First-principles data

Calculations on trigonal Nb3 S5 Se3 Ti1 (P3m1, trigonal) with HSE06 (remark: doubtful: it includes the strain energy of another functional's geometry) yield an E_form of -1.11 eV atom⁻¹.
With HISS, we obtain for monoclinic N6 Sc1 Y5 (C2/m, monoclinic) a calculated VBM–CBM gap of 1.61 eV.
Calculations on tetragonal Cl4 Cs2 I2 Te1 (I4/m, tetragonal) with r²SCAN yield a static dielectric constant ε0 of 8.5.
With PBEsol, we obtain for tetragonal Fe2 La1 P2 (I4/mmm, tetragonal) (P = 6 GPa) (remark: without LO-TO splitting) a highest phonon wavenumber at q = 0 (without LO–TO splitting) of 446 1/cm.
With LDA, we obtain for hexagonal Al3 Pt1 (P6₃/mmc, hexagonal) a volume of 15.5 Å3/atom.
With DD-RSH-CAM+SOC, we obtain for tetragonal Ba2 I2 Mg1 Te2 (I4/mmm, tetragonal) a calculated VBM–CBM gap of 2.14 eV.
Calculations on rhombohedral Fe1 Hf2 Mn3 (R3̄m, rhombohedral) ([0001] axis strained by +2%, remaining dimensions unchanged) with optB86b-vdW yield a calculated VBM–CBM gap of 0.00 eV.
Calculations on monoclinic ordered In₁.₅Al₀.₅S₃ (Cm, monoclinic) (P = 6 GPa) with DD-RSH-CAM (remark: doubtful: the cell's symmetry or starting geometry may have kept it from a lower structure) yield a calculated VBM–CBM gap of 1.34 eV.
With r2SCAN-L, we obtain for tetragonal Au4 La1 Pd2 (I4/mmm, tetragonal) a DOS within ~0.2 eV of EF of 0.385 states/eV per atom.
With MS2, we obtain for orthorhombic C1 Si3 (Cmcm, orthorhombic) a DOS within ~0.2 eV of EF of 0.062 states/eV per atom.
With PBEsol, we obtain for TiAlSb (P4/nmm) a DOS within ~0.2 eV of EF of 0.789 states/eV per atom, a G_Hill of 46.66 GPa, a VRH-averaged elastic modulus E of 120.7 GPa, an elastic constant C11 of 157.2 GPa, an elastic constant C12 of 98.79 GPa and an elastic constant C13 of 57.24 GPa.
With PBE0, we obtain for In3Al2PSb4 (R3m) (+3% biaxial strain in the (0001) plane) a calculated smallest direct gap of 0.648 eV.
Calculations on hexagonal Ag1 Cu2 Pt1 (P6̄m2, hexagonal) with r²SCAN yield a volume of 14.1 Å3/atom.
With HSE06, we obtain for monoclinic O5 Sc2 Sr2 (C2/m, monoclinic) a calculated smallest direct gap of 5.122 eV.
Calculations on normal spinel Mg₂SnO₄ (Fd3̄m, cubic) with PBEsol yield a highest Gamma-point phonon wavenumber of the calculated cell of 699.9 1/cm.
Calculations on 4H-Ag (P6₃/mmc, hexagonal) ((0001) plane strained biaxially by -2%) with LDA yield a lowest ω_opt(Γ) (< 0 if imaginary) of 50.39 1/cm.
Calculations on Be2CdZn2S5 (R3m) with MACE-MPA-0 (machine-learned potential) yield a volume of 18.9 Å3/atom.
Calculations on rhombohedral ordered Mg₀.₄Hg₀.₄Zn₀.₂S (R3m, rhombohedral) ((112̄0) plane strained biaxially by -2.25%) with PBEsol yield an E(ε) − E(0) of 6.536 meV/atom and an avg. in-plane stress (+ = tension) of -1.988 GPa.
With r2SCAN0, we obtain for monoclinic ordered ZnSe₀.₆S₀.₂Te₀.₂ (Cm, monoclinic) ((001) plane strained biaxially by +2%) a calculated VBM–CBM gap of 3.00 eV.
With r²SCAN, we obtain for In3GaAlP5 (Cm) an average distance from Ga to its 4 nearest neighbors of 2.387 Å and an average distance from In to its 4 nearest neighbors of 2.545 Å.
Calculations on cubic Al1 Ir1 Ta1 Ti1 (F4̄3m, cubic) with HSE06 (remark: not the ground state) yield an E_form of -0.71 eV atom⁻¹.
Calculations on trigonal Cu2 Ga1 O4 Sc1 (P3̄m1, trigonal) with rev-vdW-DF2 yield a volume of 12.0 Å3/atom.
With PBEsol, we obtain for tetragonal Ba10 Ca1 La1 (I4/mmm, tetragonal) ((100) plane strained biaxially by -2%) (remark: without LO-TO splitting) a highest phonon wavenumber at q = 0 (without LO–TO splitting) of 120 1/cm.
With DD-RSH-CAM, we obtain for triclinic As1 F1 O1 (P1̄, triclinic) a calculated smallest direct gap of 6.608 eV.